{"formula": "Hf3Nb5Ru4", "sg": "I4/mmm, tetragonal", "case": "-2% [001] uniaxial strain", "xc": "LDA", "calculated band-gap energy [eV]": 0.00}
{"formula": "Ca2SSe", "sg": "R-3m, rhombohedral", "case": "(0001) biaxial strain, ε = -0.75%", "xc": "OFR2", "calculated band-gap energy [eV]": 2.20}
{"formula": "SrZn2F6", "sg": "P-31m, trigonal", "case": "+2% [1-100] uniaxial strain", "xc": "DD-RSH-CAM", "calculated band-gap energy [eV]": 11.66}
{"formula": "InGa4Sb5", "sg": "R3m, rhombohedral", "case": "(0001) biaxial strain, ε = +1.2%", "xc": "PBE0", "calculated band-gap energy [eV]": 0.81}
{"formula": "YSeO3F", "sg": "P21/m, monoclinic", "xc": "evGW0@PBEsol", "calculated band-gap energy [eV]": 6.70}
{"formula": "Fr2LuAgBr6", "sg": "Fm-3m, cubic", "case": "-1.5% [110] uniaxial strain", "xc": "B1WC", "remark": "doubtful: the step to a band edge, which was taken from another method's bands, may not hold here", "calculated band-gap energy [eV]": 4.01}
{"formula": "Nd2Ru2GeSi", "sg": "P4mm, tetragonal", "case": "at 4 GPa", "xc": "r2SCAN", "remark": "doubtful: the cell isn't fully relaxed", "calculated band-gap energy [eV]": 0.00}
{"formula": "Sr3SnO4", "sg": "Amm2, orthorhombic", "xc": "r2SCAN+rVV10", "calculated band-gap energy [eV]": 2.28}